Computed values

We ran r2SCAN on the (110) surface of In7AlSb8 in F-43m (remark: on the In3AlSb4 side of (110), C next to Al, H to Al and Sb) and found that its CH$_4$ dissociation barrier relative to the adsorbed molecule at the r2SCAN level is 1.55 eV, its r2SCAN E$_{act}$ for surface dissociation of CH$_4$ (gas-phase initial state) is 1.461 eV, its r2SCAN final-state (FS) energy of CH$_4$ split into neighbouring adsorbates is 0.46 eV and its r2SCAN transition-state energy for CH$_4$ dissociation is 1.46 eV.
When the (110) surface of chalcopyrite MgSiAs2 in I-42d is calculated with r2SCAN (remark: on (110), C next to Si, H to As and Si), the CH$_4$ dissociation barrier relative to the adsorbed molecule at the r2SCAN level is 1.53 eV, the r2SCAN E$_{act}$ for surface dissociation of CH$_4$ (gas-phase initial state) is 1.396 eV and the r2SCAN transition-state energy for CH$_4$ dissociation is 1.40 eV.
When the (110) surface of zinc-blende CdTe in F-43m is calculated with r2SCAN (remark: on (110), C next to Cd, H to Cd and Te), the CH$_4$ dissociation barrier relative to the adsorbed molecule at the r2SCAN level is 2.40 eV, the r2SCAN E$_{act}$ for surface dissociation of CH$_4$ (gas-phase initial state) is 2.298 eV and the r2SCAN transition-state energy for CH$_4$ dissociation is 2.30 eV.
When the (131) PrNiGe$_3$ surface in Cmmm is calculated with r2SCAN (remark: on (131), C next to Ni and Pr, H to Ni), the CH$_4$ dissociation barrier relative to the adsorbed molecule at the r2SCAN level is 1.20 eV, the r2SCAN E$_{act}$ for surface dissociation of CH$_4$ (gas-phase initial state) is 0.987 eV and the r2SCAN transition-state energy for CH$_4$ dissociation is 0.99 eV.
We ran r2SCAN on the (110) Ga$_8$SbAs$_7$ surface in F-43m (remark: on the GaAs side of (110), C next to Ga, H to As and Ga) and found that its CH$_4$ dissociation barrier relative to the adsorbed molecule at the r2SCAN level is 1.85 eV, its r2SCAN E$_{act}$ for surface dissociation of CH$_4$ (gas-phase initial state) is 1.767 eV and its r2SCAN transition-state energy for CH$_4$ dissociation is 1.77 eV.
We ran r2SCAN on the (001) HfZr$_4$N$_4$ surface in I4/m (remark: on (001), next to Zr) and found that its CH$_4$ dissociation barrier relative to the adsorbed molecule at the r2SCAN level is 1.15 eV, its r2SCAN E$_{act}$ for surface dissociation of CH$_4$ (gas-phase initial state) is 1.015 eV and its r2SCAN transition-state energy for CH$_4$ dissociation is 1.02 eV.
When the (102) CuMg$_2$InS$_4$ surface in I-42m is calculated with r2SCAN (remark: on (102), C next to In, H to S), the CH$_4$ dissociation barrier relative to the adsorbed molecule at the r2SCAN level is 1.74 eV, the r2SCAN E$_{act}$ for surface dissociation of CH$_4$ (gas-phase initial state) is 1.507 eV, the r2SCAN final-state (FS) energy of CH$_4$ split into neighbouring adsorbates is 0.32 eV and the r2SCAN transition-state energy for CH$_4$ dissociation is 1.51 eV.
We ran r2SCAN on the (010) Ag$_2$CdSnTe$_3$Se surface in Cm (remark: on (010), C next to Cd, H to Te) and found that its CH$_4$ dissociation barrier relative to the adsorbed molecule at the r2SCAN level is 2.12 eV, its r2SCAN E$_{act}$ for surface dissociation of CH$_4$ (gas-phase initial state) is 1.976 eV and its r2SCAN transition-state energy for CH$_4$ dissociation is 1.98 eV.
We ran r2SCAN on the (010) AgCd$_2$InS$_4$ surface in Cm (remark: on (010), C next to In, H to S) and found that its CH$_4$ dissociation barrier relative to the adsorbed molecule at the r2SCAN level is 1.49 eV, its r2SCAN E$_{act}$ for surface dissociation of CH$_4$ (gas-phase initial state) is 1.342 eV, its r2SCAN final-state (FS) energy of CH$_4$ split into neighbouring adsorbates is 0.53 eV and its r2SCAN transition-state energy for CH$_4$ dissociation is 1.34 eV.
We ran r2SCAN on the (001) La$_4$Ga$_3$Ge surface in Pmm2 (remark: on the first side of (001), C next to La, H to Ga and La) and found that its CH$_4$ dissociation barrier relative to the adsorbed molecule at the r2SCAN level is 0.91 eV, its r2SCAN E$_{act}$ for surface dissociation of CH$_4$ (gas-phase initial state) is 0.766 eV, its r2SCAN final-state (FS) energy of CH$_4$ split into neighbouring adsorbates is 0.27 eV and its r2SCAN transition-state energy for CH$_4$ dissociation is 0.77 eV.
We ran r2SCAN on the (1110) MgHg$_4$Te$_5$ surface in I-4m2 (remark: on (1 1 10), C next to Mg, H to Te) and found that its CH$_4$ dissociation barrier relative to the adsorbed molecule at the r2SCAN level is 2.25 eV, its r2SCAN E$_{act}$ for surface dissociation of CH$_4$ (gas-phase initial state) is 2.103 eV, its r2SCAN final-state (FS) energy of CH$_4$ split into neighbouring adsorbates is 1.97 eV and its r2SCAN transition-state energy for CH$_4$ dissociation is 2.10 eV.